{"compound": "a-InGaZnO₄ (cooling rate 270 K/ps)", "system": "O atom (bonded to 3 In; to 3 In and 1 Zn without the defect; 1.86 Å from the defect) at an O vacancy holding two H (charge +2; as one H on metal and a hydroxyl; the missing O was bonded to 1 In, 1 Ga and 2 Zn; nearest metals Ga at 1.8 Å, Zn at 2.1 Å, In at 2.3 Å, Zn at 2.5 Å and Zn at 3.3 Å)", "method": "HSE06 on r2SCAN geometries", "remark": "such values missed their lab check; a learned potential made the glass", "¹⁷O NMR quadrupolar coupling parameter C_Q [MHz]": 4.15}